Calculated properties

We ran r2SCAN+rVV10 on a single W adatom on Cu(111) with Sn in a quarter of its top layer (remark: the adatom is metastable, as it's lower once it enters or rearranges the surface; functionals disagree on its spin; the added element's arrangement is assumed) and found that its d_min(adatom–Cu) at the lowest-energy adsorption site is 2.46 Å, its vertical adatom height in the most favourable adsorption site, referenced to the clean surface's outermost atom is 1.13 Å, its Bader charge at the preferred adsorption site is 0.26 e and its size of the adatom's Hirshfeld spin moment at its lowest-energy binding site is 1.95 Bohr magnetons.